Simulation summary

At the HSE06 on r²SCAN+rVV10 geometries level, layered hexagonal (held flat) AlN with Ca on 8.33% of the cation sites and Ti on 8.33% of the cation sites (clamped to the wurtzite phase's (0001) plane at -2% biaxial strain, one quasi-random Al40Ca4Ti4N48 cell) (remark: not checked against measurements) shows a highest occupied eigenvalue with the wurtzite film's set to zero (anion alignment) of 0.86 eV and an E_CBM − E_CBM(wurtzite film), aligned at the anions of 0.18 eV.
At the HSE06 on r²SCAN+rVV10 geometries level, AlN:Zr with compensating cation vacancies, layered hexagonal with the layers fixed flat, cation-site fractions 6.25% Zr and 2.08% vacant (epitaxially strained to the (0001) plane of the wurtzite phase at -1% biaxial strain, single Al44Zr3N48 SQS) (remark: not checked against measurements) shows a highest occupied eigenvalue with the wurtzite film's set to zero (anion alignment) of 0.26 eV and an E_CBM − E_CBM(wurtzite film), aligned at the anions of 0.14 eV.
At the HSE06 on r²SCAN+rVV10 geometries level, layered hexagonal (held flat) AlN with Ca on 16.7% of the cation sites and Zr on 16.7% of the cation sites (clamped to the wurtzite phase's (0001) plane at +1% biaxial strain, one quasi-random Al32Ca8Zr8N48 cell) (remark: not checked against measurements) shows a highest occupied eigenvalue with the wurtzite film's set to zero (anion alignment) of 0.42 eV and an E_CBM − E_CBM(wurtzite film), aligned at the anions of -0.57 eV.